Calculated properties

| Compound | System | Method | Remark | Shift in carbon 1s binding energy from its value for C bonded to 3 H and one Si in N,N-dimethyltrimethylsilylamine vapour [eV] |
|---|---|---|---|---|
| α-cristobalite SiO₂ (101) with silanol number α_OH = 4.9 nm⁻² (single silanols) | C atom (in C3H9O3Si; bonded to 2 H, O and Si) of the adsorbed product of the step O-SiMe3* + O3 → O-SiMe2(CH2-OOOH)* (earlier: SiMe3(NMe2) binds at O-H and loses NMe2 as HNMe2), coverage = 0.61/nm2 | PBEsol ΔSCF on r2SCAN+rVV10 geometries | not checked against measurements; the product may have lower forms | 1.59 |